Simulation summary

formula	space group	case	method	dNN(Nb–As) at q = +1 [Å]	off-centre displacement of the Nb atom at charge +1 [Å]	dNN(Nb–As) at q = 0 [Å]	off-centre displacement of the Nb atom at charge 0 [Å]
ordered Ga0.875Al0.125As	F-43m	niobium dopant on a gallium site (Nb_Ga), atomically ordered alloy, substitution at the 4a Wyckoff site, 4 neighbouring As atoms, average site–As distance 2.46 Å	DD-RSH-CAM	2.50	0.09	2.51	0.04